First-principles data

1. single oxygen vacancy with an added SH unit near the amorphous SiO₂/amorphous InGaZnO₄ heterointerface, 0.8 Å into the a-InGaZnO₄ from interface 1: hybrid DFT (HSE06) (remark: one site in one model; a metastable level; the passivant doesn't stay bonded at the defect; includes a wider rearrangement of the stack; an unsure charge correction; this method missed its lab check) transition level above valence band of amorphous InGaZnO4 (+4/+3) 1.43 eV